Simulation summary

Crystal & Space group & Method & Result \\
\hline
ordered Ga$_{0.2}$Al$_{0.8}$As & No. 160 & DFT-LDA & direction-averaged hole mass m$_{h}$ (harmonic mean) 0.189 m_0 \\
AlB5N6 & Amm2 & HSE06@PBE & calculated direct band gap 4.688 eV \\
CdZnNBr & No. 160 & PET-OMat-S+D3(BJ) (machine-learned potential) & formation energy per atom -0.1 eV per atom \\
CuZn$_{3}$O$_{4}$ & No. 12 & DFT-LDA & formation energy per atom -1.3 eV per atom \\